Simulation summary

compound & symmetry & case & theory & remark & result \\
\hline
Ru(0001) (clean) & - & band of the scissor of CH2 bonded to O and Ru (one mode per cell) at the reacting site after the step OMe* → H2C=O* + H* (earlier: OMe is adsorbed alone), 1.0 nm² surface cell & r2SCAN+rVV10 & such values missed their lab check in r2SCAN+rVV10; the product may have lower forms & wave number (harmonic) 1443 cm^-1; harmonic frequency with H replaced by D 1082 cm^-1 \\
Al2O3 on (001)-oriented Si & - & O vacancy (charge +2; 6.7 Å into the amorphous Al2O3 from the interface; nearest its centre are Al at 2.2 Å, O at 2.3 Å and O at 2.5 Å) in a stack & PBEsol on HSE06 geometries & atoms' shifts narrowly missed their lab check; one small model of the interface; includes a wider rearrangement of the stack; atoms move off their sites & change in O 1s binding energy on introducing the defect (initial-state model, single atom, higher in value of 2 kinds of site 2.7 Å from the defect centre) 0.87 eV; change in initial-state O 1s binding energy caused by the defect at one atom 2.8 Å from its centre 0.88 eV; change in initial-state Al 2p binding energy caused by the defect at one atom 2.9 Å from its centre 0.28 eV; change in initial-state O 1s binding energy caused by the defect at one atom 2.9 Å from its centre 1.19 eV; change in initial-state O 1s binding energy caused by the defect at one atom 3.0 Å from its centre 0.36 eV; defect-induced initial-state O 1s binding-energy shift for one atom 3.1 Å from the defect center (lower-valued of 2 site types at that distance) -0.04 eV \\
(2×1)-reconstructed diamond(100), dimer atoms each terminated by one H & - & etch step (*C)2(*CH)CH + HCl(g) → (*C)2(*CH)CCl + H2(g) (HCl replacing H), cell area 1.01 nm² & HSE06-D3(BJ)//r2SCAN+rVV10 with a CCSD(T) cluster correction & not checked against measurements & E_ads of the reactant (negative if bound) -0.14 eV; E_rxn (non-interacting products minus non-interacting reactants) 0.63 eV; reaction energy before product desorption (relative to isolated reactants) 0.57 eV; desorption energy E_des of the volatile product 0.06 eV \\
4H-SiC(11-20) with an overlayer of SiO2 & - & C atom (bonded to 1 H at 1.10 Å and 3 Si at 1.85 to 1.88 Å; bonded to the added H; 2.2 Å into the 4H-SiC from the interface) at a Si vacancy with added 2 H (charge -2; 2.2 Å into the 4H-SiC from the interface) in a stack & r2SCAN ΔSCF on HSE06 geometries & atoms' shifts narrowly missed their lab check; one small model of the interface & C 1s core-level shift (CLS) referenced to the average binding energy inside the 4H-SiC with the defect absent -1.05 eV \\
Hf0.5Zr0.5O2 (polar orthorhombic Pca2₁) doped with Gd on 12.5% of the cation sublattice and charge-balanced by vacancies on 3.12% of O sites & - & (111)-oriented film at +2% epitaxial strain, biaxial, one Hf14Zr14Gd4O62 special quasirandom structure, uniform switching through the t-phase & r2SCAN+rVV10 & not checked against measurements; the polar phase is strongly distorted; the tetragonal structure is distorted; the reversed state isn't stable & barrier to reach the tetragonal phase 7.4 meV per formula unit \\
fluorinated monoclinic HfO2(-111) with a surface F density of 18.3 × 10¹⁴ cm⁻² & - & In atom (bonded to 2 C, and to F of the surface) of intact adsorbed InMe3, adsorbate coverage of 0.76 per nm² & HSE06 ΔSCF on r2SCAN+rVV10 geometries & its lab check passed, but had no case like this; the surface is metastable, as it has a lower form; partly dissociated, with a bond stretched by over 18%; its calibration, in a metal, may not carry over; at best metastable, as a reacted form is lower; a bond of the surface opens & BE(In 3d5/2) relative to E_vac of the surface prior to adsorption (single-line experimental calibration) 452.27 eV \\
c-indium oxide & - & magnesium on the indium site paired with zinc on the indium site, charge -1, spin 1/2, on the In site with 6 O at a mean 2.18 Å and the In site with 6 O at a mean 2.19 Å, about C1 symmetry, nucleus: O with 2 In at 2.17 to 2.26 Å and 1 Mg at 2.18 Å, with the most spin & PBEsol on HSE06 geometries & this charge is never the stable one & Fermi contact hyperfine coupling a_iso of ¹⁷O -25.3 MHz; anisotropic part b of the ¹⁷O hyperfine interaction (A∥ = a_iso + 2b) -91.1 MHz; quadrupolar coupling constant χ of oxygen-17 -8.98 MHz; spin density integrated over the atom's Voronoi cell 0.625 electrons \\
theta-alumina & - & magnesium on the aluminum site paired with a hydrogen interstitial defect, charge +1, spin 1/2, on the Al site with 6 O at a mean 1.93 Å, about C1 symmetry, nucleus: O with 2 Al at 1.83 to 1.98 Å and 1 Mg at 2.11 Å, with the most spin & hybrid DFT (HSE06) & HSE06, which gave the structure, may spread the hole too far & smallest-magnitude principal value of the ¹⁷O hyperfine tensor 70.2 MHz; intermediate-magnitude principal value of the ¹⁷O hyperfine tensor 70.9 MHz; oxygen-17 hyperfine interaction tensor eigenvalue farthest from zero -294 MHz; core contribution to the ¹⁷O Fermi contact term 102 MHz \\
Mg segregated at the Σ9 (114)[1-10] symmetric tilt grain boundary in bcc W & - & areal solute density 1/0.85 nm⁻² & DFT (r2SCAN) & not checked against measurements & solute segregation energy at the as-cleaved fracture surface, no redistribution to more stable sites, relative to a substitutional site in bulk W (negative means attraction to the surface) -2.44 eV \\
oxygen vacancy (V_O) close to the interface of ZnO(11-20) with amorphous Al2O3 & - & 0.5 Å into the ZnO from interface 1, total charge +2, reaction: H in the O vacancy + H on a nearby anion → the vacancy + H2 & hybrid DFT (HSE06) & one path at one site in one model; the reactants have a lower arrangement; not checked against measurements & activation barrier in the forward direction 0.96 eV; reaction energy 0.85 eV \\
isolated Co adatom at the B-type step (triangular microfacet) on Au(111) & - & - & transition-state theory on PBEsol with r2SCAN+rVV10's prefactor & the same calculation in r2SCAN+rVV10 missed its lab check on barriers & k_terrace per path for hopping (T = 25 °C) 3.6e+10 s⁻¹; k_terrace per path for hopping (T = 100 °C) 7.7e+10 s⁻¹ \\
amorphous phase of In-Ga-Zn-O with 1:3:6 cation stoichiometry & - & O atom (bonded to 1 In, 1 Ga and 2 Zn; 2.79 Å from the defect) at interstitial H (charge -1; as H on metal; nearest metals Zn at 1.7 Å, Zn at 1.9 Å, Zn at 2.0 Å, Zn at 3.1 Å and Zn at 3.4 Å) & DFT (r2SCAN) & not checked against measurements; a learned potential made the glass; usually not the lowest form at this charge; includes a lasting rearrangement of the glass; without the cell's charged background, about 0.2 eV higher per unit of positive charge; with the core hole its sign may differ & initial-state O 1s binding energy relative to the average for oxygen in the defect-free film 0.01 eV; initial-state O 1s core-level binding energy shift relative to the same atom in the defect-free structure -0.15 eV \\
gaseous N(OH) & - & name: hydroxonitrogen & G0W0@ωB97X-D3(BJ)//ωB97X-D3(BJ) & not checked against measurements & binding energy of occupied level 7, counted from the highest, with levels of like energy grouped 17.4 eV; binding energy of occupied level 8, counted from the highest, with levels of like energy grouped 18.9 eV; binding energy of occupied level 9, counted from the highest, with levels of like energy grouped 23.4 eV; binding energy of occupied level 10, counted from the highest, with levels of like energy grouped 25.1 eV; binding energy of occupied level 11, counted from the highest, with levels of like energy grouped 34.9 eV; binding energy of occupied level 12, counted from the highest, with levels of like energy grouped 35.9 eV \\
ordered Hf0.5Zr0.5O2 & Pc & platinum on the hafnium site, polar orthorhombic phase, Hf and Zr in alternate (001) planes, charge +1, spin 1/2, about C1 symmetry, nucleus: O with 1 Pt at 1.97 Å and 2 Zr at 2.06 to 2.22 Å, 2.91 Å from the atom with the most spin & hybrid DFT (HSE06) & - & smallest-magnitude principal value of the ¹⁷O hyperfine tensor -0.30 MHz; intermediate-magnitude principal value of the ¹⁷O hyperfine tensor -1.08 MHz; oxygen-17 hyperfine interaction tensor eigenvalue farthest from zero -17.3 MHz; core contribution to the ¹⁷O Fermi contact term 3.74 MHz \\
an O vacancy near the interface of La-doped HfO2/SiO2 on Si(001) & - & 1.8 Å into the amorphous HfO2 from interface 2, the first interface of SiO2 with HfO2, total charge 0, reaction: among the atoms of the O vacancy + H2, a step that breaks La-H, Hf-H and Hf-H and forms La-H, Hf-H and Hf-H & HISS & one path at one site in one model; not checked against measurements & energy of the reaction-path starting point relative to the neutral site and H2 at infinite separation -1.74 eV; energy change from the isolated neutral site and gaseous H2 to the final state -1.74 eV \\
Si(100)-2×1 surface saturated with H–Si–Si–OH dimers, all oriented the same way within a row & - & C atom (in C4H12O4Ti; bonded to 3 H and O; C-O 1.42 Å) of reacted Ti(OMe)4 (turned into C4H13O5Ti (with OH from the slab, on Si)), adsorbate coverage of 0.85 per nm² & PBEsol ΔSCF on r2SCAN+rVV10 geometries & not checked against measurements; the surface is metastable, as it has a lower form; other products may be lower & core-level C 1s binding-energy shift (relative to C bonded to 3 H and O in gaseous Ti(OMe)4) -1.31 eV \\
diffusion of the N vacancy along the Σ5 (001) twist grain boundary in rock-salt TiN & - & - & DFT (r2SCAN) & not checked against measurements & defect segregation energy with respect to bulk TiN (negative = bound) -1.10 eV \\
Mo(110) (clean) & - & band of the antisymmetric deformation of CH3 bonded to C (the higher in wavenumber of 2 such; 2 modes per cell) at the reacting site after the step ZnEt2 → ZnEt* + Et*, 1.1 nm² surface cell & r2SCAN+rVV10 & not checked against measurements; the product may have lower forms & IR intensity per cell from the dynamic dipole normal to the surface 0.8 km/mol \\
β-Si3N4(0001) with 6.0 NH2 and 6.0 NH per nm² & - & band of the antisymmetric Si-N stretch of NH bonded to two Si (one mode per cell) at the reacting site after the step Mo(CO)6 → Mo(CO)5* + CO, 1.5 nm² cell & r2SCAN+rVV10 & not checked against measurements; the product may have lower forms; less sure, as it couples to atoms that were held & IR intensity per cell from the dynamic dipole normal to the surface 1.4 km/mol \\
Mn diffusion along the Σ27 (115)[1-10] symmetric tilt grain boundary in fcc Cu & - & - & DFT (r2SCAN) & this method missed its lab check & Em(Mn_Cu–V_Cu) along [1-10] 0.66 eV; Em(Mn_Cu–V_Cu) along [55-2] 0.99 eV; energy barrier for Mn interstitial or interstitialcy migration along [1-10] 0.73 eV \\
gas-phase ligand-exchange reaction WO2Cl2 + GeH4 → WH(O)2Cl + GeH3Cl & - & - & PBE0-D3(BJ)//ωB97X-D3(BJ) & not checked against measurements & H(TS) − H(separated reactants) at 298 K on the singlet (S = 0) surface 110.5 kJ mol⁻¹ \\
zircon-type ZrSiO4 & - & cadmium on the silicon site, μi = μi(pure element) for every species & rev-vdW-DF2 with HSE06 band edges & not converged with the cell's size; not checked against measurements & formation energy for EF in the middle of the band gap 8.76 eV; defect charge state q (EF at midgap) -2 e \\
substrate-free film of 7 cation layers cut parallel to (0001) from a wurtzite-type AlN crystal (P63mc) & - & 2×2 cell of 33 Å², terminated by 3 OH⁻ (positive face) and 3 H⁺ (negative face), with 1 Al replaced by La in the surface cation layer at the negative face & r2SCAN+rVV10 & not checked against measurements; includes a lasting rearrangement of the host & solution energy (taking up rock-salt LaN and giving off wurtzite AlN) 1.572 eV per La \\
reaction Rh(Cp)* + O* → Rh(cyclo[CCHCHCHCH])* + OH* on Rh(100) & - & - & rev-vdW-DF2 & - & carbon-hydrogen distance in the activated complex (bond being broken) 1.39 Å; H···O distance in the TS geometry (bond making) 1.27 Å; ν_imag of the transition state (magnitude, slab frozen) 1537 cm^-1; Bader charge on the adsorbate in the transition state (net) -0.52 e; change in forward activation energy on including zero-point energy -0.16 eV \\